Relaxed structures from a DFT study of these cases:
- an O vacancy with added N near the interface of amorphous SiO2 on β-Ga2O3(-201)
- an O vacancy near the interface of amorphous SiO2 on β-Ga2O3(-201)

They can include metastable forms and reference structures, such as a clean host or a free molecule. Learned potentials proposed many of the starting structures, and made any amorphous part.

A periodic cell (Ga60NO155Si33, charge +3), relaxed in r2SCAN:
249
Lattice="10.5862 0 0 0.3246 10.5813 0 0 0 27.0751" pbc="T T T"
Ga 7.993 0.546 0.311
Ga 4.076 6.789 0.284
Ga 10.263 2.863 0.583
Ga 1.745 4.732 0.666
O 9.758 1.093 0.832
O 3.488 5.136 0.886
O 5.786 7.124 0.916
O 8.034 9.357 0.855
O 8.981 6.537 1.038
O 2.036 0.331 1.223
O 1.38 3.037 1.206
Ga 6.361 8.794 1.236
O 10.763 8.871 1.236
O 6.929 1.593 1.35
O 4.068 2.345 1.442
O 6.279 4.461 1.431
O 3.006 7.962 1.354
O 9.068 3.834 1.538
O 5.107 10.058 1.468
O 0.818 5.934 1.683
Ga 0.13 0.054 2.244
Ga 5.294 1.159 2.231
Ga 7.44 3.194 2.203
Ga 4.539 4.048 2.154
Ga 9.024 8.4 2.206
Ga 6.558 6.074 2.334
Ga 2.45 2.056 2.415
Ga 1.449 7.517 2.392
Ga 3.491 9.572 2.366
Ga 9.678 5.423 2.506
O 7.183 7.968 2.946
O 9.505 10.002 3.228
O 5.772 2.823 3.339
O 1.685 9.272 3.306
O 3.466 0.702 3.438
O 0.763 1.463 3.351
O 7.941 5.289 3.44
O 5.084 5.598 3.445
O 10.027 7.247 3.392
O 3.014 3.607 3.481
O 6.31 0.099 3.616
O 8.477 2.263 3.646
O 10.676 4.352 3.749
O 4.494 8.512 3.655
O 2.284 6.5 3.777
Ga 8.01 0.557 4.09
Ga 10.187 2.644 4.166
Ga 1.815 4.775 4.186
Ga 4.014 6.841 4.207
Ga 6.167 9.018 4.182
Ga 5.568 3.017 5.081
Ga 9.909 7.25 5.237
Ga 1.5 9.376 5.173
Ga 3.346 0.919 5.261
Ga 7.727 5.168 5.262
O 3.159 9.822 5.831
O 5.026 1.419 5.881
O 7.191 3.509 5.883
O 9.399 5.606 5.911
O 0.979 7.738 5.855
O 7.874 0.625 5.991
O 6.544 6.35 6.037
O 8.71 8.421 5.994
O 5.995 9.12 6.027
O 0.345 10.548 6.025
O 2.183 2.098 6.086
O 10.027 2.764 6.069
O 1.641 4.88 6.078
O 3.811 6.974 6.074
O 4.553 4.047 6.308
Ga 6.09 0.245 7.004
Ga 8.297 2.367 7.009
Ga 2.02 6.641 7.042
Ga 9.368 9.956 6.998
Ga 0.632 1.488 7.068
Ga 2.716 3.636 7.128
Ga 10.409 4.511 7.106
Ga 5.005 5.839 7.112
Ga 7.195 7.847 7.055
Ga 4.178 8.788 7.053
Ga 5.437 3.09 7.857
O 6.707 1.815 8.021
O 5.412 7.567 8.047
O 7.598 9.592 8.035
O 9.436 1.163 8.098
O 3.208 5.398 8.082
O 2.649 8.163 8.103
O 4.829 10.325 8.072
O 0.998 3.292 8.158
O 8.863 3.884 8.207
O 0.492 6.024 8.152
O 1.642 0.462 8.341
O 10.34 8.898 8.297
O 3.776 2.625 8.415
O 5.979 4.739 8.42
O 8.171 6.739 8.361
Ga 9.876 7.21 8.844
Ga 1.459 9.353 8.836
Ga 3.346 0.908 8.92
Ga 7.684 5.062 8.978
Ga 9.24 1.378 9.941
Ga 2.986 5.563 9.901
Ga 5.201 7.768 9.863
Ga 7.454 9.686 9.87
Ga 0.836 3.431 10.015
O 4.686 6.073 10.379
O 6.926 8.021 10.447
O 9.076 10.284 10.454
O 0.292 1.807 10.633
O 2.524 3.909 10.578
O 4.098 8.952 10.643
O 5.955 0.21 10.726
O 3.066 1.157 10.748
O 9.738 7.293 10.731
O 1.253 9.459 10.694
O 1.928 6.791 10.759
O 7.439 5.145 10.917
O 10.24 4.581 10.976
O 8.056 2.414 11.102
Ga 10.163 9.2 11.609
Ga 5.582 5.306 11.749
Ga 0.422 6.198 11.731
Ga 7.956 7.062 11.71
Ga 2.61 8.39 11.726
Ga 4.602 10.451 11.842
Ga 1.419 0.688 11.857
Ga 6.615 1.489 11.863
Ga 3.412 2.817 11.917
Ga 8.735 4.025 11.994
O 4.865 1.719 12.43
O 8.597 8.698 12.494
O 4.134 4.499 12.645
O 10.376 0.126 12.702
O 2.924 10.033 12.665
O 6.324 6.585 12.779
O 0.714 7.909 12.843
O 1.928 2.29 12.938
O 1.397 5.138 12.985
O 3.626 7.299 12.958
O 6.214 3.536 13.14
O 8.941 6.053 13.096
O 5.653 9.483 13.194
O 7.515 0.756 13.425
O 9.705 2.977 13.383
Ga 9.29 1.207 13.607
N 7.301 3.918 13.567
Ga 3.034 5.731 13.609
Ga 7.429 9.514 13.609
Ga 0.849 3.536 13.753
Ga 5.262 7.778 13.774
Si 0.658 7.979 14.481
Si 8.502 6.758 14.568
O 7.389 7.951 14.643
O 1.698 6.842 15.008
O 1.056 9.46 14.976
O 9.848 7.479 15.12
Si 7.232 4.101 15.424
O 4.753 7.347 15.439
O 9.435 0.585 15.55
O 0.776 4.208 15.451
O 8.031 5.492 15.531
O 3.192 5.17 15.647
O 7.821 2.64 15.756
O 5.673 4.175 15.811
Si 1.541 5.51 15.974
Si 0.687 10.514 16.133
O 1.311 1.221 16.316
Si 8.249 1.285 16.549
O 3.372 2.834 16.471
Si 4.219 4.195 16.544
Si 4.849 8.123 16.819
O 7.015 0.327 16.904
O 3.928 9.48 16.894
O 6.399 8.523 17.146
Si 2.242 2.086 17.37
O 0.974 5.992 17.367
O 0.533 9.673 17.467
O 9.085 1.678 17.841
Si 6.818 9.793 18.041
O 4.365 4.677 18.069
O 4.272 7.237 18.056
O 8.152 4.118 18.164
O 3.116 1.149 18.319
O 1.366 3.045 18.331
Si 3.866 10.19 18.371
O 9.175 6.41 18.706
O 6.489 6.104 18.763
Si 0.213 6.319 18.78
Si 8.558 2.746 18.949
Si 4.875 6.005 18.902
O 5.44 10.176 18.854
Si 1.02 9.291 18.988
O 8.063 9.502 19.025
Si 7.92 5.457 19.094
O 2.609 9.526 19.176
O 0.762 7.734 19.265
O 7.167 2.197 19.563
Si 0.738 3.524 19.773
O 0.65 5.137 19.77
O 9.819 2.927 19.923
O 10.568 10.164 19.88
Si 9.028 9.798 20.311
O 4.346 6.032 20.414
O 7.894 4.947 20.618
O 8.051 0.418 21.144
Si 6.943 1.577 21.066
O 1.576 3.084 21.05
O 5.444 1.01 21.223
O 9.164 8.53 21.302
O 3.317 10.371 21.748
Si 7.309 4.369 22.032
Si 4.42 5.655 22.014
O 7.349 2.752 22.089
Si 4.178 0.847 22.222
O 5.754 4.759 22.185
Si 2.384 3.378 22.427
O 3.068 4.842 22.4
O 3.577 2.312 22.454
O 0.935 8.821 22.538
Si 9.88 8.652 22.765
Si 2.197 9.82 22.851
O 4.556 6.939 22.986
O 8.289 4.962 23.152
O 1.214 0.603 23.39
O 9.305 10.007 23.459
O 4.755 0.357 23.647
O 9.385 7.352 23.588
O 1.395 3.157 23.722
O 3.12 9.204 24.022
Si 8.3 6.252 24.126
O 6.779 6.723 24.26
Si 0.865 1.782 24.409
Si 5.243 7.166 24.47
O 9.865 1.632 24.711
Si 4.437 9.903 24.692
Si 8.981 0.242 24.848
O 5.467 8.713 24.965
O 7.642 0.682 25.609
O 8.732 5.793 25.598
O 4.299 6.502 25.589
O 1.539 1.527 25.889
O 9.922 9.705 25.886
O 3.703 0.076 26.071
O 0.265 7.222 26.296
O 1.806 9.419 26.303
Si 2.208 0.244 26.649
O 10.722 4.609 26.681
Si 9.81 6.035 26.743
Si 0.383 8.784 26.652

A periodic cell (Ga60NO155Si33, charge +1), relaxed in r2SCAN:
249
Lattice="10.5862 0 0 0.3246 10.5813 0 0 0 27.0751" pbc="T T T"
Ga 8.011 0.565 0.35
Ga 4.103 6.816 0.305
Ga 10.285 2.879 0.621
Ga 1.769 4.755 0.679
O 9.788 1.103 0.832
O 3.519 5.151 0.877
O 5.82 7.148 0.92
O 8.059 9.371 0.88
O 8.995 6.55 1.053
O 2.066 0.337 1.219
O 1.426 3.041 1.172
O 10.786 8.883 1.245
Ga 6.388 8.815 1.3
O 6.951 1.623 1.371
O 6.307 4.473 1.445
O 3.036 7.988 1.367
O 4.108 2.363 1.457
O 9.087 3.861 1.545
O 5.134 10.085 1.48
O 0.84 5.97 1.673
Ga 7.469 3.217 2.247
Ga 4.568 4.07 2.182
Ga 9.056 8.422 2.235
Ga 0.169 0.066 2.26
Ga 5.324 1.181 2.277
Ga 6.592 6.088 2.344
Ga 2.485 2.078 2.421
Ga 1.481 7.535 2.421
Ga 3.529 9.591 2.397
Ga 9.708 5.447 2.533
O 7.217 7.979 2.967
O 9.544 10.024 3.234
O 0.804 1.493 3.329
O 1.727 9.295 3.32
O 5.803 2.842 3.375
O 7.973 5.302 3.447
O 5.108 5.623 3.437
O 10.069 7.272 3.405
O 3.503 0.722 3.451
O 3.038 3.636 3.464
O 6.37 0.09 3.612
O 8.538 2.264 3.634
O 0.147 4.354 3.722
O 4.553 8.519 3.656
O 2.336 6.505 3.767
Ga 8.056 0.572 4.126
Ga 10.238 2.657 4.194
Ga 1.855 4.791 4.219
Ga 4.056 6.859 4.241
Ga 6.213 9.028 4.236
Ga 5.638 3.029 5.137
Ga 1.556 9.406 5.21
Ga 3.403 0.934 5.293
Ga 7.783 5.22 5.29
Ga 9.953 7.308 5.27
O 7.277 3.539 5.85
O 1.051 7.749 5.834
O 3.234 9.823 5.832
O 5.095 1.407 5.862
O 9.48 5.634 5.871
O 0.077 0.017 6.01
O 7.927 0.675 6.003
O 6.589 6.416 6.017
O 8.746 8.5 5.975
O 2.246 2.127 6.088
O 10.111 2.788 6.069
O 1.706 4.892 6.091
O 3.855 6.979 6.092
O 6.033 9.152 6.064
O 4.616 4.061 6.341
Ga 8.365 2.414 7.026
Ga 9.419 10.02 7.034
Ga 6.136 0.292 7.056
Ga 0.703 1.517 7.108
Ga 10.483 4.54 7.121
Ga 5.067 5.875 7.131
Ga 2.078 6.663 7.075
Ga 7.242 7.916 7.092
Ga 4.229 8.826 7.125
Ga 2.778 3.65 7.169
O 6.76 1.876 8.012
Ga 5.494 3.154 7.967
O 9.512 1.192 8.096
O 8.924 3.941 8.113
O 3.255 5.405 8.12
O 0.542 6.069 8.122
O 5.444 7.581 8.085
O 2.696 8.188 8.11
O 7.635 9.667 8.074
O 4.883 10.368 8.108
O 1.08 3.31 8.196
O 10.442 8.929 8.23
O 1.744 0.469 8.33
O 8.264 6.809 8.271
O 3.836 2.63 8.44
O 6.078 4.812 8.395
Ga 9.946 7.273 8.835
Ga 7.802 5.134 8.94
Ga 1.525 9.386 8.874
Ga 3.416 0.926 9.028
Ga 5.249 7.718 9.938
Ga 9.336 1.331 9.978
Ga 3.029 5.526 9.959
Ga 7.439 9.812 9.956
Ga 0.98 3.378 10.102
O 6.968 8.091 10.412
O 9.173 10.203 10.376
O 4.729 6.015 10.451
O 0.44 1.713 10.585
O 2.671 3.865 10.688
O 7.81 5.3 10.748
O 9.841 7.33 10.686
O 4.155 8.941 10.678
O 1.315 9.425 10.708
O 3.143 1.135 10.829
O 1.966 6.751 10.803
O 6.002 0.364 10.857
O 10.364 4.497 10.984
O 8.21 2.318 11.055
Ga 7.992 7.006 11.588
Ga 10.201 9.164 11.608
Ga 0.401 6.153 11.73
Ga 2.663 8.373 11.747
Ga 1.467 0.676 11.911
Ga 8.686 4.002 11.926
O 6.121 3.673 11.976
Ga 5.3 5.301 12.03
Ga 4.645 10.478 11.952
Ga 6.58 1.731 12.07
Ga 3.481 2.819 12.209
O 8.621 8.634 12.454
O 10.384 0.116 12.686
O 6.348 6.576 12.718
O 2.933 9.995 12.716
O 4.792 1.613 12.752
O 0.701 7.883 12.87
O 1.884 2.281 13.013
O 8.988 6.01 12.976
O 3.664 7.269 12.978
N 7.118 3.56 13.104
O 3.96 4.506 13.055
O 1.3 5.186 13.08
O 5.671 9.432 13.227
O 7.532 0.671 13.442
O 9.691 2.989 13.401
Ga 9.258 1.236 13.505
Ga 7.462 9.458 13.557
Ga 0.795 3.555 13.785
Ga 2.889 5.843 13.769
Ga 5.337 7.729 13.805
Si 8.413 6.603 14.433
Si 0.534 7.912 14.491
O 7.37 7.874 14.599
Si 6.948 3.915 14.84
O 0.873 9.398 15.012
O 1.642 6.853 15.087
O 9.762 7.273 15.097
O 7.79 5.28 15.178
O 4.722 7.288 15.443
O 9.333 0.57 15.536
O 5.465 4.057 15.511
O 0.723 4.192 15.518
O 7.619 2.601 15.564
O 3.089 5.213 15.826
Si 1.449 5.502 16.055
Si 0.533 10.494 16.136
O 1.197 1.179 16.328
Si 8.099 1.329 16.416
O 3.273 2.801 16.434
Si 4.171 4.137 16.466
Si 4.792 8.063 16.82
O 6.916 0.33 16.88
O 3.854 9.411 16.897
O 6.332 8.5 17.158
Si 2.149 2.063 17.333
O 0.843 6.022 17.418
O 0.433 9.654 17.491
O 8.937 1.756 17.713
O 4.5 4.574 17.996
O 4.21 7.154 18.047
Si 6.748 9.801 18.01
O 8.123 4.185 18.212
O 3.032 1.125 18.282
O 1.318 3.043 18.328
Si 3.796 10.171 18.342
O 6.452 6.156 18.844
Si 10.716 6.34 18.838
O 9.1 6.489 18.802
O 5.367 10.177 18.833
Si 8.479 2.763 18.886
Si 4.852 5.925 18.865
Si 0.955 9.287 18.993
O 7.988 9.524 19.019
Si 7.874 5.491 19.149
O 2.545 9.521 19.175
O 0.722 7.735 19.34
O 7.107 2.209 19.55
Si 0.648 3.502 19.751
O 0.538 5.115 19.794
O 9.75 2.858 19.874
O 10.508 10.166 19.893
Si 8.961 9.802 20.297
O 4.285 5.91 20.378
O 7.857 4.972 20.677
Si 6.897 1.58 21.042
O 7.995 0.418 21.147
O 1.471 3.08 21.052
O 5.399 1.002 21.202
O 9.096 8.54 21.304
O 3.273 10.352 21.727
Si 4.373 5.611 21.989
O 7.301 2.734 22.091
Si 7.268 4.351 22.059
Si 4.123 0.849 22.182
O 5.706 4.724 22.217
O 3.514 2.314 22.377
Si 2.314 3.371 22.401
O 3.007 4.831 22.401
O 0.884 8.81 22.536
Si 9.825 8.647 22.758
Si 2.152 9.81 22.832
O 4.521 6.908 22.954
O 8.248 4.911 23.202
O 1.172 0.598 23.358
O 9.262 9.994 23.479
O 4.678 0.407 23.631
O 9.337 7.332 23.57
O 1.366 3.142 23.723
O 3.081 9.205 24.005
Si 8.273 6.227 24.142
O 6.745 6.68 24.263
Si 0.853 1.76 24.408
Si 5.217 7.165 24.431
O 9.857 1.615 24.726
Si 4.412 9.902 24.654
O 5.478 8.729 24.83
Si 8.967 0.23 24.869
O 7.64 0.675 25.643
O 8.726 5.807 25.618
O 4.279 6.569 25.591
O 1.571 1.492 25.858
O 9.932 9.699 25.891
O 3.72 0.024 26.068
O 0.263 7.228 26.292
O 1.815 9.405 26.307
Si 2.228 0.223 26.652
O 0.149 4.624 26.691
Si 0.391 8.784 26.667
Si 9.816 6.041 26.761

A periodic cell (Ga60NO155Si33, charge +4, net moment 1 μB), relaxed in r2SCAN:
249
Lattice="10.5862 0 0 0.3246 10.5813 0 0 0 27.0751" pbc="T T T"
Ga 7.996 0.541 0.299
Ga 4.078 6.79 0.259
Ga 10.277 2.858 0.539
Ga 1.742 4.745 0.656
O 9.752 1.097 0.841
O 3.496 5.13 0.887
O 5.784 7.117 0.914
O 8.032 9.36 0.866
O 8.97 6.528 1.038
O 2.047 0.36 1.217
O 1.408 3.029 1.171
Ga 6.358 8.788 1.205
O 10.757 8.87 1.234
O 6.91 1.586 1.343
O 3.009 7.962 1.337
O 4.108 2.364 1.5
O 9.08 3.822 1.513
O 6.271 4.463 1.458
O 5.115 10.068 1.459
O 0.819 5.939 1.675
Ga 0.108 0.04 2.237
Ga 7.453 3.188 2.163
Ga 4.536 4.187 2.235
Ga 9.025 8.39 2.205
Ga 5.372 1.073 2.322
Ga 6.601 6.095 2.328
Ga 3.488 9.568 2.335
Ga 1.444 7.524 2.383
Ga 2.344 2.047 2.462
Ga 9.682 5.418 2.497
O 7.191 7.953 2.941
O 9.51 9.988 3.236
O 5.669 2.796 3.315
O 1.699 9.287 3.292
O 3.489 0.76 3.405
O 0.723 1.462 3.356
O 3.002 3.62 3.416
O 7.951 5.272 3.433
O 10.036 7.243 3.387
O 5.099 5.636 3.453
O 6.347 0.061 3.641
O 8.444 2.254 3.625
O 4.508 8.53 3.632
O 10.688 4.334 3.716
O 2.303 6.495 3.744
Ga 8.043 0.538 4.128
Ga 10.146 2.658 4.177
Ga 1.807 4.789 4.188
Ga 4.01 6.876 4.22
Ga 6.189 8.976 4.204
Ga 5.577 2.998 5.094
Ga 9.91 7.258 5.239
Ga 1.498 9.383 5.174
Ga 3.354 0.919 5.267
Ga 7.731 5.176 5.264
O 7.205 3.498 5.838
O 0.994 7.732 5.826
O 3.175 9.816 5.795
O 5.042 1.391 5.853
O 9.413 5.6 5.884
O 7.881 0.628 6.002
O 6.545 6.358 6.022
O 8.706 8.429 5.984
O 5.997 9.112 6.033
O 0.34 10.554 6.013
O 2.179 2.106 6.054
O 10.019 2.767 6.063
O 1.652 4.881 6.062
O 3.815 6.98 6.072
O 4.558 4.04 6.297
Ga 6.091 0.24 7.02
Ga 8.296 2.373 7.024
Ga 2.02 6.647 7.049
Ga 9.372 9.957 7.016
Ga 0.631 1.492 7.069
Ga 2.712 3.639 7.125
Ga 10.399 4.518 7.115
Ga 5.007 5.844 7.114
Ga 7.2 7.846 7.071
Ga 4.178 8.793 7.063
Ga 5.428 3.099 7.88
O 6.698 1.825 8.007
O 5.413 7.566 8.05
O 7.602 9.593 8.04
O 9.438 1.168 8.101
O 0.996 3.292 8.146
O 3.211 5.399 8.076
O 0.491 6.029 8.133
O 2.645 8.174 8.086
O 4.824 10.333 8.059
O 8.851 3.895 8.187
O 1.651 0.456 8.318
O 8.185 6.731 8.347
O 10.353 8.888 8.281
O 3.767 2.615 8.395
O 5.991 4.746 8.402
Ga 1.461 9.357 8.847
Ga 3.343 0.903 8.934
Ga 9.883 7.21 8.858
Ga 7.687 5.068 8.999
Ga 2.999 5.557 9.909
Ga 5.212 7.757 9.876
Ga 7.466 9.678 9.887
Ga 9.251 1.37 9.957
Ga 0.853 3.424 10.02
O 4.705 6.053 10.373
O 6.943 8.005 10.434
O 9.1 10.266 10.438
O 0.311 1.797 10.621
O 2.544 3.897 10.567
O 4.105 8.951 10.633
O 5.967 0.213 10.72
O 3.069 1.152 10.748
O 1.933 6.79 10.743
O 9.746 7.287 10.733
O 1.26 9.454 10.695
O 7.448 5.137 10.922
O 10.251 4.579 10.958
O 8.065 2.409 11.1
Ga 10.174 9.198 11.624
Ga 0.434 6.194 11.733
Ga 7.961 7.06 11.722
Ga 2.619 8.386 11.727
Ga 5.576 5.303 11.773
Ga 4.61 10.451 11.847
Ga 1.428 0.69 11.873
Ga 6.622 1.486 11.874
Ga 3.422 2.819 11.936
Ga 8.755 4.021 11.994
O 4.869 1.71 12.43
O 8.598 8.701 12.488
O 10.379 0.132 12.7
O 4.13 4.498 12.662
O 2.933 10.027 12.665
O 6.331 6.592 12.776
O 0.723 7.909 12.842
O 1.932 2.29 12.94
O 3.638 7.289 12.944
O 1.406 5.134 12.978
O 6.236 3.532 13.133
O 8.949 6.047 13.096
O 5.666 9.479 13.186
O 7.525 0.752 13.426
O 9.718 2.975 13.373
Ga 9.298 1.207 13.626
N 7.313 3.918 13.579
Ga 3.034 5.738 13.634
Ga 7.439 9.511 13.622
Ga 0.858 3.538 13.761
Ga 5.264 7.781 13.776
Si 0.667 7.978 14.484
Si 8.511 6.75 14.575
O 7.398 7.944 14.644
O 1.708 6.836 15.002
O 1.06 9.459 14.977
O 9.858 7.472 15.119
Si 7.237 4.099 15.441
O 4.741 7.352 15.433
O 0.778 4.212 15.454
O 8.04 5.487 15.537
O 9.439 0.583 15.552
O 3.195 5.168 15.658
O 7.828 2.635 15.757
O 5.677 4.174 15.816
Si 1.545 5.511 15.985
Si 0.694 10.512 16.139
O 1.314 1.221 16.314
O 3.377 2.829 16.472
Si 8.25 1.281 16.556
Si 4.223 4.189 16.553
Si 4.838 8.123 16.819
O 7.015 0.323 16.903
O 3.914 9.477 16.9
O 6.389 8.524 17.138
Si 2.245 2.083 17.371
O 0.973 6.003 17.371
O 0.536 9.673 17.473
O 9.087 1.675 17.846
Si 6.811 9.789 18.039
O 4.368 4.669 18.078
O 4.265 7.228 18.051
O 8.152 4.117 18.163
O 3.113 1.148 18.325
O 1.367 3.047 18.327
Si 3.861 10.188 18.377
O 9.177 6.405 18.716
O 6.489 6.106 18.761
Si 0.215 6.32 18.789
Si 4.875 6.004 18.902
O 5.437 10.172 18.856
Si 8.562 2.748 18.951
Si 1.016 9.292 18.997
O 8.056 9.494 19.021
Si 7.918 5.457 19.094
O 2.605 9.529 19.19
O 0.759 7.735 19.277
O 7.17 2.199 19.565
Si 0.745 3.523 19.771
O 0.662 5.137 19.774
O 9.824 2.932 19.926
O 10.557 10.162 19.886
Si 9.015 9.794 20.309
O 4.348 6.037 20.417
O 7.883 4.943 20.618
O 1.592 3.075 21.044
O 8.027 0.407 21.148
Si 6.934 1.579 21.063
O 5.424 1.034 21.22
O 9.15 8.526 21.304
O 3.301 10.385 21.759
Si 7.298 4.368 22.029
Si 4.414 5.659 22.013
O 7.34 2.75 22.093
Si 4.173 0.852 22.229
O 5.746 4.765 22.2
Si 2.378 3.381 22.429
O 3.064 4.843 22.405
O 3.562 2.305 22.514
O 0.924 8.824 22.54
Si 9.872 8.65 22.759
Si 2.18 9.829 22.85
O 4.547 6.947 22.991
O 8.271 4.967 23.154
O 1.183 0.602 23.402
O 9.293 10.002 23.463
O 4.773 0.325 23.638
O 9.386 7.354 23.599
O 1.366 3.17 23.715
O 3.098 9.219 24.032
Si 8.29 6.259 24.118
O 6.78 6.764 24.266
Si 0.83 1.797 24.394
Si 5.233 7.164 24.47
O 9.83 1.649 24.711
Si 4.42 9.908 24.694
Si 8.958 0.25 24.836
O 5.412 8.701 25.032
O 7.619 0.682 25.609
O 8.714 5.786 25.595
O 4.301 6.456 25.582
O 1.487 1.544 25.894
O 9.907 9.729 25.899
O 3.677 0.125 26.057
O 0.247 7.227 26.294
O 1.794 9.423 26.314
Si 2.177 0.26 26.63
Si 0.366 8.79 26.643
O 10.726 4.612 26.673
Si 9.795 6.034 26.729
